Computed values

Task: estimate the r2SCAN+rVV10 result for As1 Fe1 Se2 Ti1 [No. 12].
Answer: magnetic moment 0.00 μ_B/atom

Task: estimate the r2SCAN result for ordered In0.25Al0.75N [No. 4].
Answer: magnetic moment 0.00 μ_B/atom